Calculated properties

CaLiN [Pnma], (011) surface plane, against: water by band alignment (HSE06, as a correction to r2SCAN) → HSE06 driving force for photocatalytic H₂ evolution at pH 7 3.50 eV, HSE06 driving force for water oxidation at pH 7 -2.32 eV, lower of the HSE06 driving forces for hydrogen and oxygen evolution at pH 7 -2.32 eV